Simulation summary

| compound | space group | theory | result |
|---|---|---|---|
| FeAu3O6 | C2/m | r2SCAN+U shifted to the HSE06 gap | refractive index at 589 nm for light polarized at 44° to a 2.36; RI at 589 nm (along b) 2.94; RI at 589 nm (45° from the c axis) 2.94 |
| ZrTiFe2 | P4/mmm | r2SCAN | DOS at the Fermi level 0.69 per eV per atom |
| Mg6Rh2Pt | P-3m1 | r2SCAN | elastic stiffness C11 164 GPa; elastic stiffness C12 66.5 GPa; elastic stiffness C13 39.6 GPa; elastic stiffness C33 156 GPa; elastic stiffness C44 40.4 GPa; elastic stiffness C14 -16.5 GPa |
| SrAu2(SO4)4 | Fddd | r2SCAN | mh* (∥ b) 3.2 m_0; mh* along a 5.8 m_0; hole effective mass along c 33 m_0 |
| PtGe2 | P-1 | r2SCAN | elastic stiffness C45 6.1 GPa; elastic stiffness C46 13.0 GPa; elastic stiffness C56 -8.4 GPa |
| CoNi2ZnN | P4/mmm | r2SCAN | Im ε_inter at ħω = 0.5 eV 30; Im ε_inter at ħω = 0.75 eV 27; Im ε_inter at ħω = 1 eV 27; Im ε_inter at ħω = 1.25 eV 24; Im ε_inter at ħω = 1.5 eV 20; Im ε_inter at ħω = 2 eV 12 |
| TiCoIrGe | I-4m2 | r2SCAN | formation energy per atom -0.53 eV per atom |
| Ca5Zn2Sn | I4/mcm | r2SCAN | mean Bader basin volume V_Bader of Ca 17.8 Å^3; mean Bader basin volume V_Bader of Zn 41.5 Å^3; mean Bader basin volume V_Bader of Sn 67.0 Å^3 |